At the r2SCAN+rVV10 level, m-phase HfO$_2$ with P21/c symmetry (film constrained in plane to the (001) net of the polar phase, biaxially strained by +3%, in its own energetically favored orientation) shows a mean Hf charge state from Bader partitioning, positive for electron loss of 2.72 e and a mean O charge state from Bader partitioning, positive for electron loss of -1.36 e.